Calculated properties

rhombohedral MgPd₂Zn₂Ga₂ (R-3m) by r²SCAN -> occupation n_4p per Ga atom 2.8, gallium 4p band centre (filled states only, Fermi level at zero) -3.30 eV
triclinic KCu₂MoCl₈ (P-1) by r2SCAN+U+rVV10 -> occupation n_3p per K atom 6.0, mean energy of the filled potassium 3p states measured from the valence band edge -12.70 eV, occupation n_3d per Cu atom 9.5, mean energy of the filled copper 3d states measured from the valence band edge -1.63 eV, occupation n_4d per Mo atom 4.4, occupation n_3p per Cl atom 5.5
triclinic AcAg(SeO₄)₂ (P-1) by r²SCAN -> occupation n_4d per Ag atom 9.9, mean energy of the filled silver 4d states measured from the valence band edge -0.61 eV, occupation n_6d per Ac atom 1.0, mean energy of the filled actinium 6d states measured from the valence band edge -4.22 eV, occupation n_5f per Ac atom 0.4, mean energy of the filled actinium 5f states measured from the valence band edge -3.63 eV
tetragonal Ba₂SrWO₆ (I4/m) by r²SCAN -> occupation n_5p per Ba atom 5.9, mean energy of the filled barium 5p states measured from the valence band edge -10.76 eV, occupation n_5d per W atom 3.0, mean energy of the filled tungsten 5d states measured from the valence band edge -3.68 eV, occupation n_2p per O atom 5.1, mean energy of the filled oxygen 2p states measured from the valence band edge -1.65 eV
cubic Cu₁₃Fe₂Ge₂S₁₆ (P-43m) by r²SCAN -> occupation n_3d per Cu atom 9.6, copper 3d band centre (filled states only, Fermi level at zero) -2.37 eV, occupation n_3d per Fe atom 6.2, iron 3d band centre (filled states only, Fermi level at zero) -3.83 eV, occupation n_4s per Ge atom 1.3, germanium 4s band centre (filled states only, Fermi level at zero) -10.55 eV
tetragonal MgHf₂ZrN (P4/mmm) by r²SCAN -> occupation n_5d per Hf atom 3.0, hafnium 5d band centre (filled states only, Fermi level at zero) -2.09 eV, occupation n_4d per Zr atom 3.1, zirconium 4d band centre (filled states only, Fermi level at zero) -1.89 eV, occupation n_2p per N atom 4.1, nitrogen 2p band centre (filled states only, Fermi level at zero) -5.29 eV
orthorhombic Ba₂SrCa₇ (Cmmm) by r²SCAN -> occupation n_5p per Ba atom 6.0, barium 5p band centre (filled states only, Fermi level at zero) -14.63 eV
monoclinic K₃Ag(SCN)₄ (P2₁/c) by r²SCAN -> occupation n_3p per K atom 6.0, mean energy of the filled potassium 3p states measured from the valence band edge -12.41 eV, occupation n_4d per Ag atom 9.9, mean energy of the filled silver 4d states measured from the valence band edge -2.27 eV, occupation n_2p per C atom 2.1, mean energy of the filled carbon 2p states measured from the valence band edge -4.05 eV
Au6GaSb2 (C2/m) by r²SCAN -> occupation n_5s per Sb atom 1.8, antimony 5s band centre (filled states only, Fermi level at zero) -9.25 eV, occupation n_5p per Sb atom 3.3, antimony 5p band centre (filled states only, Fermi level at zero) -3.53 eV
Zr5CoZn4 (P4/mmm) by r²SCAN -> occupation n_4d per Zr atom 3.5, zirconium 4d band centre (filled states only, Fermi level at zero) -1.75 eV, occupation n_3d per Co atom 7.7, cobalt 3d band centre (filled states only, Fermi level at zero) -2.36 eV, occupation n_3d per Zn atom 9.9, zinc 3d band centre (filled states only, Fermi level at zero) -7.25 eV
orthorhombic La₂Ir₃Al₅ (Ibam) by r²SCAN -> occupation n_5d per La atom 2.2, lanthanum 5d band centre (filled states only, Fermi level at zero) -2.49 eV, occupation n_4f per La atom 0.2, lanthanum 4f band centre (filled states only, Fermi level at zero) -1.81 eV, occupation n_5d per Ir atom 8.1, iridium 5d band centre (filled states only, Fermi level at zero) -2.67 eV
orthorhombic Mg₆Rh₅Au (Cmmm) by r²SCAN -> occupation n_4d per Rh atom 8.9, rhodium 4d band centre (filled states only, Fermi level at zero) -1.74 eV, occupation n_5d per Au atom 9.8, gold 5d band centre (filled states only, Fermi level at zero) -5.14 eV